PBE run on titanium monosilicide, (001) film, approx. thickness 10 Å, Al instead of the outermost Si finished: density of states within about 0.2 eV of the Fermi energy = 0.740 states/eV per atom, spin polarisation near the Fermi level = -9.82 %, largest local magnetic moment (spin contribution) = 0.432 μB
PBEsol run on In₅AlN₆ (P31m) finished: volume per atom = 15 Å³/atom
PBEsol run on (110)-oriented Heusler Ni₂MnSn surface, 8.4 Å thick finished: WF = 4.5 eV
r2SCAN run on wolframite InTaO4 (P2/c), (001) surface, 5.2 Å film finished: surface energy per unit area = 1.4 J/m^2